{"compound": "amorphous InGaZnO4", "system": "In atom (with a share of the trapped electrons; neighbours O at 2.10, 2.11, 2.23 and 2.36 Å; nearest metal In at 2.70 Å; 1.76 Å from the defect) at an O vacancy (charge 0; the missing O was bonded to 2 In and 1 Zn; nearest metals In at 1.8 Å, In at 1.8 Å, Zn at 2.9 Å, Zn at 3.4 Å and Ga at 3.6 Å)", "method": "HSE06 on r2SCAN geometries", "remark": "such values missed their lab check, which had only other elements; a learned potential made the glass", "C_Q (e²qQ/h) of ¹¹⁵In [MHz]": -342, "quadrupolar asymmetry": 0.80}
{"compound": "a-InGaZnO (In:Ga:Zn = 2:1:1)", "system": "In atom (with a share of the trapped electrons; neighbours O at 2.11, 2.18, 2.18 and 2.30 Å; nearest metal In at 2.89 Å; 2.71 Å from the defect) at interstitial H (charge -1; as a hydroxyl; nearest metals Ga at 2.4 Å, Ga at 2.7 Å, In at 2.7 Å, Ga at 2.8 Å and Ga at 3.1 Å)", "method": "r²SCAN", "remark": "such values missed their lab check, which had only other elements; a learned potential made the glass; the structure isn't a minimum in HSE06; it may ionize in a larger cell; metals trap two of the electrons, and in HSE06 such forms are almost never as stable as charge +1", "C_Q (e²qQ/h) of ¹¹⁵In [MHz]": 256, "quadrupolar asymmetry": 0.50}
{"compound": "a-InGaZnO (In:Ga:Zn = 3:1:1)", "system": "In atom (bonded to 6 O and 1 H; to 7 O without the defect; 2.17 Å from the defect) at interstitial H (charge -1; as H on metal; nearest metals In at 1.8 Å, In at 2.2 Å, Ga at 2.6 Å, In at 2.8 Å and In at 3.4 Å)", "method": "r²SCAN", "remark": "such values missed their lab check, which had only other elements; a learned potential made the glass; usually not the lowest form at this charge; includes a lasting rearrangement of the glass", "C_Q (e²qQ/h) of ¹¹⁵In [MHz]": -317, "quadrupolar asymmetry": 0.45}
{"compound": "a-In₂O₃", "system": "In atom (bonded to 6 O; 2.55 Å from the defect) at interstitial H (charge -1; as a hydroxyl; nearest metals In at 2.3 Å, In at 2.6 Å, In at 2.7 Å, In at 2.8 Å and In at 3.0 Å)", "method": "LAK on r2SCAN geometries", "remark": "such values missed their lab check, which had only other elements; a learned potential made the glass; it may ionize in a larger cell; metals trap two of the electrons, and in HSE06 such forms are almost never as stable as charge +1; includes a lasting rearrangement of the glass", "C_Q (e²qQ/h) of ¹¹⁵In [MHz]": 71}